Computed values

compound	space group	theory	E_f [eV/atom]
MgMnBi2	P-3m1	r2SCAN	-0.1
hexagonal LiAlAsCl7	P63mc	r²SCAN+D4	-1.5
CsRb4F5	P4/m	r²SCAN+rVV10	-2.9
orthorhombic lanthanum bismuth sulfide (LaBiS3)	Pnma	HSE06+D3	-1.5
orthorhombic U3P2S4	Pmmn	r2SCAN	-1.6
HfIr2Pt	P4/mmm	PBE	-0.9
rhombohedral magnesium niobium oxide (Mg3Nb2O8)	R-3m	PBE	-2.7
tetragonal intermetallic Cs2InBi	P41	r2SCAN	-0.4
orthorhombic sodium copper sulfide (NaCu3S2)	Cmme	HSE06	-0.5
SrSnSe2	Pmm2	r²SCAN+rVV10	-1.4
monoclinic iron chromium bromide (FeCrBr4)	P2/c	r²SCAN+U+rVV10	-0.9
trigonal cesium yttrium rhodium telluride (CsYRh2Te6)	P-31m	r²SCAN+rVV10	-0.8